DFT results

[r2SCAN] Sc2Ni2Pb (No. 65): compression modulus = 93 GPa
[r2SCAN] CaNi3Ga2 (No. 194): compression modulus = 89 GPa
[r2SCAN+rVV10] Na3ScCl6 (No. 14): compression modulus = 27 GPa
[r2SCAN] Nb4AlC2 (No. 63): compression modulus = 215 GPa